First-principles data

HSE06 ΔSCF on r2SCAN+rVV10 geometries run on ZnO(0001) (wurtzite, hydroxylated, 5.6 bridging OH/nm²), surface Zn atom (bonded to 4 O; 1.3 Å below the adsorbate-free surface's top heavy atom; one of 2 alike) beside the adsorbed product of the step O-ZnEt* + N2O → O-Zn(OEt)* + N2 (earlier: ZnEt2 binds at O-H and loses Et as C2H6), surface coverage 0.92 nm⁻² (remark: its lab check passed, but had no case like this; the slab has an unscreened polarization field; the slab's own field lowers the top's lines by roughly 0.2 eV against the substrate's; the product may have lower forms) finished: Zn 2p3/2 relative binding energy (substrate line set to zero) = 0.47 eV
HSE06 ΔSCF on r2SCAN+rVV10 geometries run on hydroxylated monoclinic HfO2(-111), with 2.3 terminal OH, 2.3 bridging OH and 2.3 H2O per nm², Zn atom (in C2H5Zn; bonded to C, and to 3 O of the surface) of the adsorbed product of the step O-H* + ZnEt2 → O-ZnEt* + C2H6, coverage 0.76 per nm² (remark: not checked against measurements; the product may have lower forms) finished: ΔEB(Zn 2p3/2) relative to Zn bonded to 2 C in gas-phase DEZ = -2.15 eV
r2SCAN ΔSCF on r2SCAN+rVV10 geometries run on surface-hydroxylated (0001) α-Al2O3 (areal density of bridging OH = 15.3 nm⁻²), Zn atom (bonded to 3 O of the surface) of the adsorbed product of the step O-H* + O-ZnEt* → (O)2Zn* + C2H6 (earlier: ZnEt2 binds at O-H and loses Et as C2H6), surface coverage 0.73 nm⁻² (remark: not checked against measurements; the product may have lower forms) finished: ΔEB(Zn 2p3/2) relative to Zn bonded to 2 C in gas-phase DEZ = -2.64 eV, initial-state part of the Zn 2p3/2 shift (relative to Zn bonded to 2 C in gaseous ZnEt2) = -2.12 eV, final-state (screening) part of the Zn 2p3/2 shift (relative to Zn bonded to 2 C in gaseous ZnEt2) = -0.52 eV
PBEsol ΔSCF on r2SCAN+rVV10 geometries run on α-cristobalite SiO2 (101) with a trimethylsiloxy grafting density of 2.4 nm⁻² and a surface OH density of 2.4 nm⁻², Zn atom (in a molecule with no bond to the surface; bonded to 2 C) of intact adsorbed ZnEt2, surface coverage 0.61 nm⁻² (remark: not checked against measurements; one of several forms of this termination) finished: ΔEB(Zn 2p3/2) relative to Zn bonded to 2 C in gas-phase DEZ = -1.69 eV